Simulation summary

Within TASK on r2SCAN+rVV10 geometries, a shorted FeCAP made of (001)-oriented Pca21 Hf0.5Zr0.5O2 and Mo(110) electrodes (8 cation planes thick, ordered alloy, bcc Mo strained to fit the film, abrupt single-domain model, polarization counted from cubic fluorite, with 1/2 N added for each outermost cation at its top interface, polarized away from the top interface) (remark: the same calculation in HSE06 missed its lab check) is found to have an electron barrier (interface that the polarization points away from) of 1.83 eV, an electron barrier (interface that the polarization points toward) of 1.82 eV, a hole barrier (interface that the polarization points away from) of 3.52 eV and a hole barrier (interface that the polarization points toward) of 3.52 eV.